| formula | symmetry | theory | result |
|---|---|---|---|
| kagome metal CsTi3Bi5 | - | r²SCAN+rVV10 | avg. Bader charge (Cs) 0.74 e; avg. Bader charge (Ti) 0.93 e; avg. Bader charge (Bi) -0.70 e |
| tetragonal Hf2WSi2 | #127 | r²SCAN | avg. Bader charge (Hf) 1.49 e; avg. Bader charge (W) -0.38 e; avg. Bader charge (Si) -1.30 e |